At the r2SCAN molecular dynamics level, the recoil ejection of SiF from the surface of Si(100)-(2×1), with one F on each dimer atom (kick along the outward normal to the group SiF as a whole, which has 3 Si-Si bonds to the surface and whose Si lies 1.51 Å below the highest atom, 1.18 nm² cell at 0 K, one trajectory after a recoil of 8.553 eV) shows a m(SiF) within the atomic spheres at t = 101.93 fs of 0.16 Bohr magnetons and a m(SiF) within the atomic spheres at t = 124.7 fs of 0.20 Bohr magnetons.